DFT results

MACE-MPA-0+D3(BJ) (machine-learned potential) gives LiBiBr4 in C2/m a mean atomic volume of 30 Å³/atom. PET-OMat-S+D3(BJ) (machine-learned potential) predicts that ordered GaSe0.5S0.5 in R3m, no. 160 (6 GPa) has a mean atomic volume of 20 Å³/atom. MACE-MPA-0 (machine-learned potential) predicts that Se2Zr in P42/nmc, no. 137 has a mean atomic volume of 24 Å³/atom. DFT (LDA) gives CdBe2Ge2 in P4/nmm a mean atomic volume of 15 Å³/atom.